Computed values

Crystal	Case	Theory	Scissile F–Cl bond length in the transition structure [Å]
monolayer WS2	etch step ClF3(g) → ClF2 (near the surface, with no covalent bond to it) + F (on 1 S), where the ClF2 is held as an anion (ClF3 breaking its Cl-F bond), periodic slab with a lateral area of 1.39 nm²	r2SCAN+rVV10	2.06